Calculated properties

the gas-phase reaction [TaEt5]2 → 2 TaEt5 was studied in PBE0-D3(BJ) (remark: not checked against measurements; the dimer is a loose pair), where its dissociation enthalpy at 298 K equals 12.0 kJ/mol and its reaction entropy at 298 K and 1 bar equals 139 J/(mol K).

the gas-phase reaction [BHMe2]2 → 2 BHMe2 was studied in ωB97M(2)//PBE0-D3(BJ) (remark: not checked against measurements), where its dissociation enthalpy at 298 K equals 100.4 kJ/mol.